Within harmonic transition-state theory on RPBE//rev-vdW-DF2, the reaction CCHCHCC* → CHCHCC* + C* on Al/Rh-terminated RhAl(110) (remark: the barrier may be too low, as DFT didn't follow the whole path) is found to have a log10 kf(200 °C) in s⁻¹ of -7.5, a log10 kf(300 °C) in s⁻¹ of -3.9, a log10 kf(400 °C) in s⁻¹ of -1.3 and a common logarithm of the rate constant of the back reaction in s⁻¹ per site, at 300 °C and unit coverages of 8.6.